compound & symmetry & method & mean electron mass [electron masses] \\
\hline
RhAsP & No. 4 & DFT-r2SCAN & 1.58 \\
LuScCF$_2$ & No. 12 & BEEF-vdW & 0.67 \\
Rb$_5$AuO$_2$Te & No. 123 & PBEsol+D3(BJ) & 0.90 \\
KRhTe$_2$ & No. 160 & DFT-HSE06 & 0.25 \\